Calculated properties

[DFT (PBE)] TaTiO4 (Cmmm): magnetic moment per atom = 0.12 μB per atom
[rev-vdW-DF2] Br2 Co1 (C2/m): magnetic moment per atom = 0.00 μB per atom
[DFT-LDA] C1 N2 Ta1 Ti2 (P3m1): magnetic moment per atom = 0.00 μB per atom
[DFT-LDA] Fe1 Ni6 Pt1 (P4/mmm), +1.12% shear, axes [100] and [001]: magnetic moment per atom = 0.82 μB per atom
[DFT-LDA] Co3 Fe2 Pt1 (Cmmm): magnetic moment per atom = 1.76 μB per atom
[r2SCAN meta-GGA] LiLa4VO8 (Cmmm): magnetic moment per atom = 0.00 μB per atom
[r2SCAN meta-GGA] Ba1 O15 Rb4 V5 (C2/m): magnetic moment per atom = 0.04 μB per atom
[DFT (PBE)] Fe7 Mn1 (P2/m), +3% biaxial strain parallel to (001): magnetic moment per atom = 2.07 μB per atom